{"compound": "a-Al2O3", "system": "reaction Al-O + H2 → Al-H + H-O of one molecule with one Al-O bond, one representative bond, d(Al–O) = 1.83 Å, forming ∠Al–O–Al = 98° and 107°, attacked Al bound to 5 O, leaving O to 3 Al", "method": "PBE0-D3(BJ) on r²SCAN+rVV10 geometries", "remark": "not checked against measurements; a learned potential made the glass; the search is unsure in glasses with a metal", "encounter complex energy relative to the infinitely separated molecule and glass [eV]": 1.04}
{"compound": "a-Si3N4 surface bearing 4.3 NH2 groups and 4.3 NH groups per nm²", "system": "reaction [C5H7O2]* + TiCl4 → Cl* + [C5H7O2]TiCl3 at a full inhibitor layer of acetylacetone (enol) (bound by Hacac + NH2* → C5H7O2* + NH3; 3.4 per nm²), A = 1.16 nm², P = 10 Pa", "method": "transition-state theory on HSE06-D3(BJ)//r²SCAN+rVV10", "remark": "not checked against measurements; a higher saddle may lie on the way; its edge-sharing tetrahedra may be unusually reactive; one patch of a glass that a learned potential made; the slab has a lower form; with estimated vibrations", "log10 of the net turnover frequency in s⁻¹ at 150 °C, neglecting competing reactions": -29.9, "log10 of the net turnover frequency in s⁻¹ at 250 °C, neglecting competing reactions": -24.2, "log10 of the net turnover frequency in s⁻¹ at 350 °C, neglecting competing reactions": -20.3}
{"compound": "gas-phase dissociative electron attachment e⁻ + iPrNH2 → CH3CH(CH2)NH2⁻ + H", "system": "parent molecule: isopropylamine", "method": "r²SCAN-D4//ωB97X-D3(BJ)", "remark": "not checked against measurements", "thermochemical threshold Eth(0 K) [eV]": 3.98}
{"compound": "elementary step CH3CH2CH3* → CH3CHCH3* + H* over the silicon-terminated (021) facet of C49-phase TiSi2 (axis convention a < c < b)", "method": "harmonic transition-state theory on RPBE//rev-vdW-DF2", "remark": "the reactant is unbound in this method, so this means little", "log10(k1/s⁻¹), forward step, T = 200 °C": -5.2, "log10(k1/s⁻¹), forward step, T = 300 °C": -2.1, "log10(k1/s⁻¹), forward step, T = 400 °C": 0.0}
{"compound": "interstitial nitrogen at the (011) twin boundary in NiSi (MnP structure type)", "system": "one impurity atom per 0.66 nm²", "method": "PBEsol", "remark": "not checked against measurements", "free-surface minus interface segregation energy per solute atom (Rice-Wang, negative = embrittling), with the most stable site on either fracture surface [eV]": -1.70}
{"compound": "Tc–Hf pair (neutral atoms, isolated)", "system": "lowest-energy electronic solution found, head-on encounter, energy as ECM", "method": "scalar-relativistic MP2", "remark": "not checked against measurements", "distance of closest approach at 300 eV [angstrom]": 0.927, "distance of closest approach at 1000 eV [angstrom]": 0.704, "distance of closest approach at 3000 eV [angstrom]": 0.521}
{"compound": "cubic Cu", "space_group": "Fm-3m, No. 225", "system": "Pb solute atom at an Cu lattice site, coherent TB on (111),", "method": "PBEsol on r²SCAN geometries", "remark": "not checked against measurements", "E_seg at the site nearest the fault plane, negative for binding [eV]": -0.062}
{"compound": "exchange reaction TiF4(g) + BCl3(g) → TiClF3(g) + BCl2F(g)", "method": "CCSD(T)//ωB97X-D3(BJ)", "remark": "not checked against measurements", "ΔrH(298 K) [kJ/mol]": -36.4}
{"compound": "dissociation of adsorbed CF2 into adsorbed CF and F on Ir(111)", "method": "rev-vdW-DF2", "remark": "this method missed its lab check", "activation barrier relative to the adsorbed reactant [eV]": 0.34}
{"compound": "model SiOCH: methylated a-SiO2, 2.8 Si-CH3 nm⁻², 1.4 OH nm⁻²", "system": "reaction [C4H9O3P]H* + Hf(NMe2)4 → [C4H9O3P]Hf(NMe2)3* + HNMe2 (Hf(NMe2)4 = tetrakis(dimethylamido)hafnium) at a full inhibitor layer of butylphosphonic acid (bound by BuPO3H2 + OH* → PC4H10O3* + H2O; 0.7 per nm²), A = 1.45 nm², P = 10 Pa", "method": "transition-state theory on r²SCAN+rVV10", "remark": "not checked against measurements; from a constrained structure, not a true saddle; one patch of a glass that a learned potential made; the slab may have a lower form; with estimated vibrations", "log10 of the net turnover frequency in s⁻¹ at 150 °C, neglecting competing reactions": 4.1, "log10 of the net turnover frequency in s⁻¹ at 250 °C, neglecting competing reactions": 3.6, "log10 of the net turnover frequency in s⁻¹ at 350 °C, neglecting competing reactions": 2.4}
{"compound": "4H-SiC (P63mc) with As on 6.25% of the C sites (3.0×10²¹ cm⁻³)", "system": "periodic array of neutral dopants, site beside 4 Si (hexagonal), at the undoped r2SCAN lattice, site symmetry 3m, no spin-orbit coupling", "method": "LAK on r²SCAN geometries", "remark": "not checked against measurements; another form is close in energy, and other methods may prefer it; its carriers are neither clearly free nor bound; the valence band edge is ill-defined", "calculated mean energy of the lowest impurity band in the gap (above the valence band edge) [eV]": 0.12, "calculated bottom of the lowest impurity band in the gap (above the valence band edge) [eV]": -0.66, "calculated top of the lowest impurity band in the gap (above the valence band edge) [eV]": 0.76, "filling of the lowest impurity band in the gap [%]": 100, "share on As of the lowest impurity band in the gap [%]": 29, "share on As's neighbors of the lowest impurity band in the gap [%]": 21}
{"compound": "fluorinated monoclinic HfO2(-111) surface (18.3 F/nm²)", "system": "Si atom (bonded to 3 C and Cl) of intact adsorbed SiMe3Cl, coverage 0.76 × 10¹⁴ cm⁻²", "method": "HSE06 ΔSCF on r²SCAN+rVV10 geometries", "remark": "not checked against measurements; the surface is metastable, as it has a lower form; a bond of the surface opens", "ΔEB(Si 2p3/2) relative to Si bound to one Cl and 3 C in gaseous (CH3)3SiCl [eV]": 1.24}
{"compound": "an interstitial O2 molecule in amorphous In-Ga-Zn oxide (In:Ga:Zn = 3:1:2)", "system": "at a site beside a void where it rests at charge 0 as a triplet O2 molecule, with O bonded to Zn at 2.45 Å, and O bonded to no metal, Fermi level at the conduction band minimum, against O2 gas", "method": "HSE06", "remark": "a learned potential made the glass; not checked against measurements, and a related check on crystals missed; without dispersion; one site in one model", "defect formation energy, q = 0 [eV]": 1.20, "defect formation energy, q = -2 [eV]": 0.70}
{"compound": "Si0.5Ge0.5(100)(2×1) surface with one hydrogen atom bonded to each end of every dimer", "system": "O atom (in C4H9O; bonded to C, and to Si of the surface) of reacted butanal (turned into C4H9O (with H from the slab, on Si)), coverage 0.82 × 10¹⁴ cm⁻²", "method": "r²SCAN ΔSCF on r²SCAN+rVV10 geometries", "remark": "not checked against measurements; one random arrangement of the alloy; other products may be lower", "core-level O 1s binding-energy shift (relative to O bonded to C in gaseous butanal) [eV]": -1.99, "initial-state part of the O 1s shift (relative to O bonded to C in gaseous butanal) [eV]": 0.41, "final-state (screening) part of the O 1s shift (relative to O bonded to C in gaseous butanal) [eV]": -2.40}
{"compound": "the reaction CH3Cl* → CH3* + Cl* on Ru(0001)", "method": "harmonic transition-state theory on optB88-vdW//rev-vdW-DF2", "remark": "the same calculation in rev-vdW-DF2 missed its lab check on barriers", "log10(k1/s⁻¹), forward step, T = 200 °C": 6.3, "log10(k1/s⁻¹), forward step, T = 300 °C": 7.4, "log10(k1/s⁻¹), forward step, T = 400 °C": 8.2, "base-10 logarithm of the per-site reverse rate constant in s⁻¹ at 300 °C and unit coverages": -7.9, "log10 γ at 300 °C, γ = reaction probability per gas-surface collision": -2.2}
{"compound": "gas-phase reaction TaCl3 → TaCl2 + Cl", "method": "ωB97M(2)//PBE0-D3(BJ)", "remark": "a ground state's spin is unsure", "ΔrH(298 K) [kJ/mol]": 462.6}
{"compound": "parallel bilayer of WSi2N4 on MoSi2N4 in AbBcBbA BcCaCcB stacking", "system": "anion positions in capital letters, lowest plane first, strained to remove the lattice mismatch", "method": "r²SCAN+rVV10", "remark": "not checked against measurements", "VB edge position at Γ relative to E_vac on the upper side [eV]": -5.212, "fraction of the VBM probability density in layer 1 from the bottom [%]": 13, "fraction of the VBM probability density in layer 2 from the bottom [%]": 87, "E_CBM(K) − E_vac (top side) [eV]": -3.436, "share of the CBM partial charge density in layer 1 from the bottom [%]": 100, "share of the CBM partial charge density in layer 2 from the bottom [%]": 0.00}
{"compound": "*CH3NCH2 → *CH3N + *CH2 on the Si-terminated (111) facet of CoSi2", "method": "harmonic transition-state theory on RPBE//rev-vdW-DF2", "log10(k1/s⁻¹), forward step, T = 200 °C": 3.2, "log10(k1/s⁻¹), forward step, T = 300 °C": 5.0, "log10(k1/s⁻¹), forward step, T = 400 °C": 6.3, "base-10 logarithm of the per-site reverse rate constant in s⁻¹ at 300 °C and unit coverages": 4.4, "log10 γ at 300 °C, γ = reaction probability per gas-surface collision": -9.2}
{"compound": "CH3CH(CH3)O* dissociation to CH3CHCH3* + O* on the (110) face of the γ phase of TiAl, Al-terminated", "method": "harmonic transition-state theory on rev-vdW-DF2", "remark": "this method missed its lab check on barriers", "log10(k1/s⁻¹), forward step, T = 200 °C": 4.7, "log10(k1/s⁻¹), forward step, T = 300 °C": 6.3, "log10(k1/s⁻¹), forward step, T = 400 °C": 7.4, "base-10 logarithm of the per-site reverse rate constant in s⁻¹ at 300 °C and unit coverages": -2.1}
{"compound": "gaseous RuH4", "system": "name: ruthenium tetrahydride", "method": "ωB97M-V//ωB97X-D3(BJ)", "ground state multiplicity M": 1}
{"compound": "gaseous Ir(iPr-amd)(CO)", "system": "name: carbonyl(N,N'-diisopropylacetamidinato)iridium", "method": "ωB97X-D3(BJ)", "zero-point energy [eV]": 6.942}
{"compound": "thermal ALD of Mo on Mo(110) from Mo(PhMe)2, then HCOOH", "system": "doses: 10 Pa for 2 s then 100 Pa for 10 s, with 5 s purges", "method": "a mean-field microkinetic model on optB88-vdW//rev-vdW-DF2 (worse than guessing on published processes)", "remark": "this model missed its lab check; the model has no sink for the precursor's carbon, so any that stays limits growth; saturation is unsure, as dense layers rebuild the surface; no growth of Mo, with solid C favoured; that may be false, as this functional puts deposition too far uphill; deposition starts late, within 200 more cycles", "net growth per cycle (GPC) of Mo at 400 °C [atoms/nm²]": 0.00}
{"compound": "alpha-quartz GeO2", "space_group": "P3121, No. 152", "system": "V_O-V_O complex, charge +1, spin 1/2, about C1 symmetry, nucleus: O with 2 Ge at 1.73 to 1.76 Å, 3.47 Å from the atom with the most spin", "method": "HSE06", "remark": "this charge is never the stable one", "¹⁷O hyperfine coupling (Axx + Ayy + Azz)/3 [MHz]": -26.9, "¹⁷O dipolar hyperfine coupling T (A∥ = a_iso + 2T) [MHz]": -7.64, "¹⁷O NQCC [MHz]": -7.33, "η": 0.64, "atomic spin population (Voronoi partitioning) [electrons]": 0.044, "s-orbital spin population in the atom's PAW sphere [electrons]": 0.003}
{"compound": "Al(N(CH3)2)2Cp adsorbed on Al/Rh-terminated RhAl(110)", "method": "rev-vdW-DF2", "remark": "this method missed its lab check on binding energies; some starts fell apart, so it may be short-lived", "ΔG of adsorption at 200 °C and a pressure of 10 Pa, harmonic adsorbate model [eV]": -1.14, "ΔG of adsorption at 300 °C and a pressure of 10 Pa, harmonic adsorbate model [eV]": -0.77, "ΔG of adsorption at 400 °C and a pressure of 10 Pa, harmonic adsorbate model [eV]": -0.41}